At the DFT-r2SCAN level, SnTiZr<sub>2</sub>O<sub>8</sub> (I-4m2) (remark: doubtful: it includes the strain energy of another functional's geometry) shows a ZrSnO<sub>4</sub>–ZrTiO<sub>4</sub> mixing energy (I41/amd endmembers as reference) of 7.691 meV/atom.